Computed values

Q: What does transition-state theory on ωB97M-V//r2SCAN+rVV10 give for HfCl4 adsorbed on a full inhibitor layer of octylphosphonic acid (bound by OctPO3H2 + OH* → PC8H18O3* + H2O; 4.1 per nm²) on a-SiO2 with a surface OH coverage of 4.1 per nm² (simulation cell cross-section 1.45 nm²) (remark: not checked against measurements; one patch of a glass that a learned potential made; the slab has a lower form; with estimated vibrations)?
A: The Arrhenius activation energy of molecular desorption at 250 °C is 0.43 eV, the log10 k_des (k_des in s⁻¹) for desorption of the intact molecule at 150 °C is 11.3, the log10 k_des (k_des in s⁻¹) for desorption of the intact molecule at 250 °C is 12.3 and the log10 k_des (k_des in s⁻¹) for desorption of the intact molecule at 350 °C is 12.9.

Task: estimate the transition-state theory on HSE06-D3(BJ)//r2SCAN+rVV10 result for HfCl4 adsorbed on a full inhibitor layer of phenylphosphonic acid (bound by PhPO3H2 + OH* → PC6H5O3* + H* + H2O; 3.3 per nm²), less one molecule per cell, on a-HfO2 with a surface OH coverage of 6.7 per nm² (simulation cell cross-section 1.19 nm²) (remark: not checked against measurements; one patch of a glass that a learned potential made; with estimated vibrations).
Answer: Arrhenius activation energy of molecular desorption at 250 °C 1.59 eV, log10 k_des (k_des in s⁻¹) for desorption of the intact molecule at 150 °C -1.3, log10 k_des (k_des in s⁻¹) for desorption of the intact molecule at 250 °C 2.4 and log10 k_des (k_des in s⁻¹) for desorption of the intact molecule at 350 °C 4.8